## α-MoTe<sub>2</sub>, Mo-site Zn
r2SCAN+rVV10 with HSE06 band edges results
remark: not converged with the cell's size
(+/0) level relative to the valence band maximum: 0.34 eV
(+/0) level's depth below the conduction band minimum: 0.85 eV
(0/−) level relative to the valence band maximum: 0.66 eV
(0/−) level's depth below the conduction band minimum: 0.53 eV